Calculated properties

epsilon-TiH<sub>2</sub> by PET-OMAD-S (machine-learned potential) → energy difference ΔE with respect to the fluorite structure 0.30 meV atom⁻¹